| crystal | space group | case | method | remark | result |
|---|---|---|---|---|---|
| monoclinic HfO2 | P21/c | Tc replacing Hf, overall spin moment 1 μB when the defect charge is -4, 0 μB when it is -5 | HSE06 hybrid DFT | one charge is never the lowest (negative U); the host also self-traps holes; such values missed their lab check | emission width at 0 K (hole capture at charge -5) 0.48 eV |
| GaN | - | F replacing N (FN), spin magnetic moments of 1 and 0 μB in charge states +1 and 0, respectively | HISS | one charge is never the lowest (negative U); such values missed their lab check | emission width at 0 K (hole capture at charge 0) 0.46 eV |
| diamond cubic Si | Fd-3m | Sn on Si's site next to a vacancy of Si, net spin 2 μB at charge 0 and 1 μB at charge -1 | r2SCAN meta-GGA | it has rearranged away from the named sites; the spin is unsure; such values missed their lab check | emission width at 0 K (electron capture at charge 0) 0.07 eV; emission width at 0 K (hole capture at charge -1) 0.07 eV |
| beta-Si₃N₄ | P6₃/m | Cr replacing Si (CrSi), spin magnetic moments of 3 and 4 μB in charge states -1 and -2, respectively | r2SCAN meta-GGA | such values missed their lab check | emission width at 0 K (hole capture at charge -2) 0.55 eV |
| 4H-SiC | P6₃mc | S replacing Si (SSi), quasi-cubic Si site, spin moment 1 μB in charge state -1 and 0 μB in charge state -2 | HSE06 hybrid DFT | such values missed their lab check | emission width at 0 K (hole capture at charge -2) 0.39 eV |
| alpha-quartz SiO2 | P3221 | Os on Si's site, net spin 2 μB at charge 0 and 3 μB at charge -1, in a metastable form at charge 0 | r2SCAN meta-GGA | such values missed their lab check | emission width at 0 K (electron capture at charge 0) 0.62 eV; emission width at 0 K (hole capture at charge -1) 0.59 eV |